First-principles data

RPBE//rev-vdW-DF2 run on reaction Nb(CH3O)5(g) + 2 SiH2Cl2(g) → NbSi2(s) + 5 HCHO(g) + 5/2 H2(g) + 4 HCl(g) (remark: this method missed its lab check, putting depositions too far uphill) finished: reaction energy (electronic) = 9.33 eV, free energy of reaction, ΔGr, at 200 °C and a partial pressure of 1 bar for each gas = 2.99 eV, free energy of reaction, ΔGr, at 300 °C and a partial pressure of 1 bar for each gas = 1.89 eV, free energy of reaction, ΔGr, at 400 °C and a partial pressure of 1 bar for each gas = 0.80 eV
optB88-vdW//rev-vdW-DF2 run on net deposition reaction Ru(CO)5 (g) + 6 Al(CH3)3 (g) -> RuAl6 (s) + 5 CO (g) + 18 CH3 (g) (remark: this method missed its lab check, putting depositions too far uphill) finished: reaction energy (electronic) = 33.47 eV, free energy of reaction, ΔGr, at 200 °C and a partial pressure of 1 bar for each gas = 21.63 eV, free energy of reaction, ΔGr, at 300 °C and a partial pressure of 1 bar for each gas = 19.53 eV, free energy of reaction, ΔGr, at 400 °C and a partial pressure of 1 bar for each gas = 17.45 eV
r2SCAN+rVV10//rev-vdW-DF2 run on the reaction 16/3 RuAl(s) + [RuCl2(CO)3]2(g) → 2 Al2O3(s) + 22/3 Ru(s) + 6 C(s) + 2/3 [AlCl3]2(g) (remark: this method missed its lab check, putting depositions too far uphill) finished: reaction energy (electronic) = -20.96 eV, free energy of reaction, ΔGr, at 200 °C and a partial pressure of 1 bar for each gas = -19.28 eV, free energy of reaction, ΔGr, at 300 °C and a partial pressure of 1 bar for each gas = -18.93 eV, free energy of reaction, ΔGr, at 400 °C and a partial pressure of 1 bar for each gas = -18.57 eV
r2SCAN+rVV10//rev-vdW-DF2 run on reaction Rh(hfac)(CO)2(g) + 8/7 (CH3)3CNH2(g) → Rh(s) + 45/14 C2H2(g) + 8/7 HCN(g) + 4 CO(g) + 6 HF(g), hfac: hexafluoroacetylacetonate (remark: this method missed its lab check, putting depositions too far uphill) finished: reaction energy (electronic) = 13.40 eV, free energy of reaction, ΔGr, at 200 °C and a partial pressure of 1 bar for each gas = 3.37 eV, free energy of reaction, ΔGr, at 300 °C and a partial pressure of 1 bar for each gas = 1.49 eV, free energy of reaction, ΔGr, at 400 °C and a partial pressure of 1 bar for each gas = -0.39 eV
rev-vdW-DF2 run on the reaction Co(CH2CHCH2)(CO)3(g) + 2/3 Si3H8(g) → CoSi2(s) + 1/2 C2H4(g) + C2H2(g) + 3 CO(g) + 19/6 H2(g) (remark: this method missed its lab check, putting depositions too far uphill) finished: reaction energy (electronic) = 2.99 eV, free energy of reaction, ΔGr, at 200 °C and a partial pressure of 1 bar for each gas = -1.08 eV, free energy of reaction, ΔGr, at 300 °C and a partial pressure of 1 bar for each gas = -1.82 eV, free energy of reaction, ΔGr, at 400 °C and a partial pressure of 1 bar for each gas = -2.57 eV
rev-vdW-DF2 run on reaction Rh(CH2CHCH2)(CO)2(g) + 2 Al(CH3)2Cl(g) → RhAl(s) + Al(CH3)Cl2(g) + CH3CHCH2(g) + 3/2 C2H2(g) + 2 CO(g) + 5/2 H2(g) (remark: this method missed its lab check, putting depositions too far uphill) finished: reaction energy (electronic) = 3.45 eV, free energy of reaction, ΔGr, at 200 °C and a partial pressure of 1 bar for each gas = 0.03 eV, free energy of reaction, ΔGr, at 300 °C and a partial pressure of 1 bar for each gas = -0.57 eV, free energy of reaction, ΔGr, at 400 °C and a partial pressure of 1 bar for each gas = -1.16 eV
optB88-vdW//rev-vdW-DF2 run on the reaction 1/3 [MoF5]3(g) + 5 HCOOH(g) → Mo(s) + 5 CO2(g) + 5/2 H2(g) + 5 HF(g) (remark: this method missed its lab check, putting depositions too far uphill) finished: reaction energy (electronic) = 1.67 eV, free energy of reaction, ΔGr, at 200 °C and a partial pressure of 1 bar for each gas = -3.21 eV, free energy of reaction, ΔGr, at 300 °C and a partial pressure of 1 bar for each gas = -4.08 eV, free energy of reaction, ΔGr, at 400 °C and a partial pressure of 1 bar for each gas = -4.96 eV
RPBE//rev-vdW-DF2 run on the reaction 1/3 Al(C2H5)3(g) + IrCl(CO)3(g) → Ir(s) + 1/3 AlCl3(g) + 1/2 C2H4(g) + 1/2 C2H6(g) + 3 CO(g) (remark: this method missed its lab check, putting depositions too far uphill) finished: reaction energy (electronic) = 1.04 eV, free energy of reaction, ΔGr, at 200 °C and a partial pressure of 1 bar for each gas = -1.03 eV, free energy of reaction, ΔGr, at 300 °C and a partial pressure of 1 bar for each gas = -1.43 eV, free energy of reaction, ΔGr, at 400 °C and a partial pressure of 1 bar for each gas = -1.81 eV
RPBE//rev-vdW-DF2 run on reaction 3 [AlH(CH3)2]2(g) + 1/2 [ScBr3]2(g) → Al3Sc(s) + 3 Al(CH3)2Br(g) + 6 CH4(g) (remark: this method missed its lab check, putting depositions too far uphill) finished: reaction energy (electronic) = -2.63 eV, free energy of reaction, ΔGr, at 200 °C and a partial pressure of 1 bar for each gas = -5.41 eV, free energy of reaction, ΔGr, at 300 °C and a partial pressure of 1 bar for each gas = -6.04 eV, free energy of reaction, ΔGr, at 400 °C and a partial pressure of 1 bar for each gas = -6.65 eV
rev-vdW-DF2 run on reaction 3 Rh(acac)3(g) + 4 SiH3N(CH3)2(g) → Rh3Si4(s) + 4 CH3NCH2(g) + 9 CH3CCH(g) + 63/8 CH2CO(g) + 9/4 CO2(g) + 8 H2(g) + 45/8 H2O(g), acac: acetylacetonate (remark: this method missed its lab check, putting depositions too far uphill) finished: reaction energy (electronic) = 28.53 eV, free energy of reaction, ΔGr, at 200 °C and a partial pressure of 1 bar for each gas = 3.21 eV, free energy of reaction, ΔGr, at 300 °C and a partial pressure of 1 bar for each gas = -1.43 eV, free energy of reaction, ΔGr, at 400 °C and a partial pressure of 1 bar for each gas = -6.04 eV
optB88-vdW//rev-vdW-DF2 run on the reaction Ti(N(CH3)2)3Cp(g) + 2 [AlCl3]2(g) + 13/2 H2(g) → Al3Ti(s) + AlHCl2(g) + 3 CH3NCH2(g) + 5/2 C2H4(g) + 10 HCl(g) (remark: this method missed its lab check, putting depositions too far uphill) finished: reaction energy (electronic) = 18.09 eV, free energy of reaction, ΔGr, at 200 °C and a partial pressure of 1 bar for each gas = 12.29 eV, free energy of reaction, ΔGr, at 300 °C and a partial pressure of 1 bar for each gas = 11.14 eV, free energy of reaction, ΔGr, at 400 °C and a partial pressure of 1 bar for each gas = 10.01 eV
r2SCAN+rVV10//rev-vdW-DF2 run on Ru(s) growth from the gas-phase reactants RuCl4 + 2 H2 with 4 HCl as the gaseous by-product (remark: this method missed its lab check, putting depositions too far uphill) finished: reaction energy (electronic) = -1.86 eV, free energy of reaction, ΔGr, at 200 °C and a partial pressure of 1 bar for each gas = -2.47 eV, free energy of reaction, ΔGr, at 300 °C and a partial pressure of 1 bar for each gas = -2.60 eV, free energy of reaction, ΔGr, at 400 °C and a partial pressure of 1 bar for each gas = -2.73 eV
RPBE//rev-vdW-DF2 run on reaction 3/2 Ru(s) + O3(g) → 3/2 RuO2(s) (remark: not checked against measurements) finished: reaction energy (electronic) = -5.23 eV, free energy of reaction, ΔGr, at 200 °C and a partial pressure of 1 bar for each gas = -4.15 eV, free energy of reaction, ΔGr, at 300 °C and a partial pressure of 1 bar for each gas = -3.94 eV, free energy of reaction, ΔGr, at 400 °C and a partial pressure of 1 bar for each gas = -3.73 eV
optB88-vdW//rev-vdW-DF2 run on the reaction 2 Co(CO)3(NO)(g) + 9 AlH(CH3)2(g) → Co2Al9(s) + 2 HCN(g) + 8 CO(g) + 19/2 H2(g) + 14 CH3(g) (remark: this method missed its lab check, putting depositions too far uphill) finished: reaction energy (electronic) = 26.18 eV, free energy of reaction, ΔGr, at 200 °C and a partial pressure of 1 bar for each gas = 11.20 eV, free energy of reaction, ΔGr, at 300 °C and a partial pressure of 1 bar for each gas = 8.56 eV, free energy of reaction, ΔGr, at 400 °C and a partial pressure of 1 bar for each gas = 5.93 eV
RPBE//rev-vdW-DF2 run on net deposition reaction TiCl4 (g) + 4 SiH2I2 (g) -> TiSi2 (s) + 2 SiCl2 (g) + 8 HI (g) (remark: this method missed its lab check, putting depositions too far uphill) finished: reaction energy (electronic) = 7.84 eV, free energy of reaction, ΔGr, at 200 °C and a partial pressure of 1 bar for each gas = 4.37 eV, free energy of reaction, ΔGr, at 300 °C and a partial pressure of 1 bar for each gas = 3.74 eV, free energy of reaction, ΔGr, at 400 °C and a partial pressure of 1 bar for each gas = 3.10 eV
RPBE//rev-vdW-DF2 run on the reaction MoO2Cl2(g) + 5 SiH2Cl2(g) → MoSi2(s) + 3 SiCl2(g) + 6 HCl(g) + 2 H2O(g) (remark: this method missed its lab check, putting depositions too far uphill) finished: reaction energy (electronic) = 6.22 eV, free energy of reaction, ΔGr, at 200 °C and a partial pressure of 1 bar for each gas = 3.10 eV, free energy of reaction, ΔGr, at 300 °C and a partial pressure of 1 bar for each gas = 2.44 eV, free energy of reaction, ΔGr, at 400 °C and a partial pressure of 1 bar for each gas = 1.78 eV
optB88-vdW//rev-vdW-DF2 run on reaction 3 Ir(EtCp)(cod)(g) + 5 SiH2Cl2(g) → Ir3Si5(s) + 3 cyclo[C(CHCH3)CHCHCHCH](g) + 3 CHCCCH(g) + 6 C2H2(g) + 21/2 H2(g) + 10 HCl(g), cod: 1,5-cyclooctadiene (remark: this method missed its lab check, putting depositions too far uphill) finished: reaction energy (electronic) = 34.29 eV, free energy of reaction, ΔGr, at 200 °C and a partial pressure of 1 bar for each gas = 13.21 eV, free energy of reaction, ΔGr, at 300 °C and a partial pressure of 1 bar for each gas = 9.52 eV, free energy of reaction, ΔGr, at 400 °C and a partial pressure of 1 bar for each gas = 5.79 eV
rev-vdW-DF2 run on the reaction 10/3 Al3Ti(s) + TiCl4(g) → 13/3 TiAl2(s) + 2/3 [AlCl3]2(g) (remark: this method missed its lab check, putting depositions too far uphill) finished: reaction energy (electronic) = -0.38 eV, free energy of reaction, ΔGr, at 200 °C and a partial pressure of 1 bar for each gas = -0.09 eV, free energy of reaction, ΔGr, at 300 °C and a partial pressure of 1 bar for each gas = -0.04 eV, free energy of reaction, ΔGr, at 400 °C and a partial pressure of 1 bar for each gas = 0.01 eV
r2SCAN+rVV10//rev-vdW-DF2 run on reaction of gaseous WF6 with 7/6 Si3H8(g) to give solid WSi2, 3/2 SiF4(g) and 14/3 H2(g) (remark: this method missed its lab check, putting depositions too far uphill) finished: reaction energy (electronic) = -6.94 eV, free energy of reaction, ΔGr, at 200 °C and a partial pressure of 1 bar for each gas = -8.89 eV, free energy of reaction, ΔGr, at 300 °C and a partial pressure of 1 bar for each gas = -9.26 eV, free energy of reaction, ΔGr, at 400 °C and a partial pressure of 1 bar for each gas = -9.63 eV
rev-vdW-DF2 run on the reaction WCl5(g) → W(s) + 5/2 Cl2(g) (remark: this method missed its lab check, putting depositions too far uphill) finished: reaction energy (electronic) = 5.00 eV, free energy of reaction, ΔGr, at 200 °C and a partial pressure of 1 bar for each gas = 4.12 eV, free energy of reaction, ΔGr, at 300 °C and a partial pressure of 1 bar for each gas = 3.95 eV, free energy of reaction, ΔGr, at 400 °C and a partial pressure of 1 bar for each gas = 3.78 eV
r2SCAN+rVV10//rev-vdW-DF2 run on reaction 2 Ni(acac)2(g) + 7 Al(CH3)3(g) + 4 H2(g) → Ni2Al3(s) + 4 AlH2(acac)(g) + 21 CH3(g), acac: acetylacetonate (remark: this method missed its lab check, putting depositions too far uphill) finished: reaction energy (electronic) = 25.72 eV, free energy of reaction, ΔGr, at 200 °C and a partial pressure of 1 bar for each gas = 15.91 eV, free energy of reaction, ΔGr, at 300 °C and a partial pressure of 1 bar for each gas = 14.24 eV, free energy of reaction, ΔGr, at 400 °C and a partial pressure of 1 bar for each gas = 12.60 eV
RPBE//rev-vdW-DF2 run on reaction RuCp2(g) + Al(C2H5)3(g) → RuAl(s) + 2 CpH(g) + 3 C2H4(g) + 1/2 H2(g) (remark: this method missed its lab check, putting depositions too far uphill) finished: reaction energy (electronic) = 1.06 eV, free energy of reaction, ΔGr, at 200 °C and a partial pressure of 1 bar for each gas = -1.65 eV, free energy of reaction, ΔGr, at 300 °C and a partial pressure of 1 bar for each gas = -2.15 eV, free energy of reaction, ΔGr, at 400 °C and a partial pressure of 1 bar for each gas = -2.64 eV
optB88-vdW//rev-vdW-DF2 run on reaction Ta(CH3)3Cl2(g) + 5 SiH2I2(g) → TaSi2(s) + 5/2 SiI4(g) + 1/2 SiCl2(g) + 3 H2(g) + 3 CH4(g) + HCl(g) (remark: this method missed its lab check, putting depositions too far uphill) finished: reaction energy (electronic) = -2.13 eV, free energy of reaction, ΔGr, at 200 °C and a partial pressure of 1 bar for each gas = -3.59 eV, free energy of reaction, ΔGr, at 300 °C and a partial pressure of 1 bar for each gas = -3.91 eV, free energy of reaction, ΔGr, at 400 °C and a partial pressure of 1 bar for each gas = -4.23 eV
RPBE//rev-vdW-DF2 run on reaction Cu(hfac)2(g) + 4 AlH3(N(CH3)3)(g) → CuAl2(s) + 2 AlH2(hfac)(g) + 4 N(CH3)3(g) + 4 H2(g), hfac: hexafluoroacetylacetonate (remark: this method missed its lab check, putting depositions too far uphill) finished: reaction energy (electronic) = -3.93 eV, free energy of reaction, ΔGr, at 200 °C and a partial pressure of 1 bar for each gas = -7.26 eV, free energy of reaction, ΔGr, at 300 °C and a partial pressure of 1 bar for each gas = -7.89 eV, free energy of reaction, ΔGr, at 400 °C and a partial pressure of 1 bar for each gas = -8.53 eV